Calculated properties

We ran LDA on a neutral As-on-Al antisite (site 2 of 5) in Ga2Al5P5As2 (Cm) (28-atom cell, from the pure elements) (remark: doubtful: it includes the strain energy of another functional's geometry) and found that its formation energy is 2.70 eV.

When a neutral Hf vacancy (site 3 of 6) in Hf6ZrCN6 (R3m) (42-atom cell, from the pure elements) is calculated with r2SCAN+SOC (remark: doubtful: it includes the strain energy of another functional's geometry), the formation energy is 1.96 eV.

We ran PBEsol on a neutral As vacancy (V_{As}) (next to 4 Ga) in monoclinic InGa₃N₂As₂ (Pm, monoclinic) (relative to the pure elements, supercell of 32 atoms) and found that its formation energy is 0.76 eV.

We ran PBEsol on a neutral Gd vacancy (V_{Gd}) in cubic Mg₃Gd (Fm-3m, cubic) (32-atom cell, Mg-rich growth conditions) (remark: not the ground state) and found that its formation energy is 0.32 eV.

When a neutral Pb vacancy (V_{Pb}) (site 1 of 2) in rhombohedral NaAlPb₂O₆ (R3, rhombohedral) (relative to the pure elements, supercell of 40 atoms) is calculated with PET-OMat-S+D3(BJ) (machine-learned potential), the formation energy is 7.85 eV.

When a neutral N interstitial (Nᵢ) in tetragonal Pd₁₅CuIn₄ (P4/mmm, tetragonal) (relative to the pure elements, supercell of 40 atoms) is calculated with r2SCAN+D3(BJ)-ATM (remark: doubtful: it includes the strain energy of another functional's geometry), the formation energy is 1.39 eV.

We ran GAM on a neutral Ga vacancy in IrPdCuGa (F-43m) (32-atom cell, from the pure elements) and found that its formation energy is 4.56 eV.

When a neutral Mg vacancy (V_{Mg}) in rhombohedral MgAu₄CuAl₂ (R-3m, rhombohedral) (relative to the pure elements, supercell of 32 atoms) is calculated with PBEsol, the formation energy is 1.09 eV.

When a neutral C interstitial in CrRh6Sn (P4/mmm) (32-atom cell, from the pure elements) is calculated with PBEsol, the formation energy is 0.27 eV.

When a neutral native Ni interstitial (Niᵢ) in rhombohedral WCo₄NiSi₉ (R3m, rhombohedral) (relative to the pure elements, supercell of 45 atoms) is calculated with r2SCAN, the formation energy is 0.14 eV.

We ran r2SCAN+SOC on a neutral B interstitial (Bᵢ) in tetragonal Sc₂ZrGa₉ (P4/mmm, tetragonal) (relative to the pure elements, supercell of 48 atoms) (remark: doubtful: it includes the strain energy of another functional's geometry) and found that its formation energy is 1.96 eV.

When a neutral Se-on-Te antisite (site 1 of 3) in Hg6SSe2Te3 (P1) (36-atom cell, from the pure elements) is calculated with HSE06 (remark: doubtful: it includes the strain energy of another functional's geometry), the formation energy is -0.19 eV.

When a neutral Rh-on-Ge antisite defect (Rh_{Ge}) (5-fold site) in tetragonal La₂Rh₄ZnGe₃ (P-4m2, tetragonal) (relative to the pure elements, supercell of 30 atoms) is calculated with r2SCAN, the formation energy is 1.93 eV.

We ran PBEsol on a neutral Ga-on-Ag antisite in SrAg2GaSn (I4mm) (25-atom cell, from the pure elements) and found that its formation energy is -0.29 eV.

We ran r2SCAN on a neutral P vacancy (V_{P}) (next to 3 Ga and 1 In) in monoclinic InGa₅P₆ (P2, monoclinic) (relative to the pure elements, supercell of 24 atoms) and found that its formation energy is 3.17 eV.

We ran AM05 on a neutral Ni vacancy (V_{Ni}) in tetragonal Ti₂Pt₂NiCuZn₂ (P-4m2, tetragonal) (relative to the pure elements, supercell of 32 atoms) (remark: doubtful: it includes the strain energy of another functional's geometry) and found that its formation energy is 0.79 eV.